With r²SCAN on r²SCAN+rVV10 geometries, we obtain for intact adsorbed InCl3 on β-Si3N4(0001) with 6.0 NH2 and 6.0 NH per nm² (coverage 0.67 per nm²) a vacuum level with the adsorbate relative to that of the adsorbate-free surface of 1.42 eV.